DFT results

compound & space group & theory & result \\
\hline
C₂H₁₆N₄O₁₈P₂U₂ & P1̄ & r2SCAN+rVV10 shifted to the HSE06 gap & optical absorption edge at 1 μm⁻¹ (direct transitions only) 4.76 eV; theoretical absorption edge offset above Eg 0.03 eV; optical absorption edge at 10 μm⁻¹ (direct transitions only) 4.93 eV; optical absorption coefficient for vertical transitions at a wavelength of 589 nm 0.00 per μm; ideal PCE at 0.5 μm absorber thickness (direct transitions only) 0.0 % \\
KGdF4 & Pnma & r²SCAN & K-site Vzz 1.63 ×10²¹ V/m²; η of the EFG at K 0.95; K quadrupolar coupling constant CQ (absolute value) 2.38 MHz; highest ν_NQR(K) 1.36 MHz; Gd-site Vzz -4.26 ×10²¹ V/m²; η of the EFG at Gd 0.79 \\